1. clean Rh(111), surface Rh atom (bonded to 9 Rh, and to C and Ni of the adsorbate; 0.2 Å above the adsorbate-free surface's top heavy atom; one of 2 alike) beside the adsorbed product of the step Ni(CO)4 → Ni(CO)3* + CO*, at a coverage of 1.01/nm²: PBEsol ΔSCF on r2SCAN+rVV10 geometries (remark: its lab check passed, but had no case like this; the product may have lower forms) Rh 3d5/2 binding energy (referenced to the Fermi level, calibrated to one measured line) 307.39 eV, Rh 3d5/2 core-level shift with respect to the substrate line 0.17 eV